Calculated properties

LDA predicts that Ge1 Ni3 Pd1 Si3 [Pm, monoclinic] (lattice fixed to that of Pt₃PdGeSi₃) has a density of states within about 0.2 eV of the Fermi level of 0.324 states/eV per atom.
PW91 predicts that Cr1 N4 Sc2 Si1 [P6̄m2, hexagonal] has a density of states within about 0.2 eV of the Fermi level of 0.405 states/eV per atom, a spin polarisation near the Fermi level of -14.21 % and a largest spin moment on one atom of 2.818 μB.
r²SCAN gives Se1 Sn1 [Pm3̄m, cubic] a density of states within about 0.2 eV of the Fermi level of 0.463 states/eV per atom, a mean Fermi velocity of 6.701 10⁵ m/s and an energy relative to the rocksalt structure of 304.5 meV/atom.
PBEsol gives Bi1 Br2 La1 N2 [Pmm2, orthorhombic] (remark: doubtful) a density of states within about 0.2 eV of the Fermi level of 0.457 states/eV per atom.